Calculated properties

CuCo3Sn2S8 in Imm2 by hybrid DFT (HSE06) → calculated Eg (one spin channel) 1.39 eV
monoclinic Na2Cu2(P2O7)F2 in C2/c, #15 by r2SCAN shifted to the HSE06 gap → refractive index in the long-wavelength limit 1.61, optical permittivity ε_opt 2.58, real refractive index (589 nm) 1.62, optical birefringence (λ → ∞) 0.030, birefringence at 589 nm 0.035, Abbe number Vd 41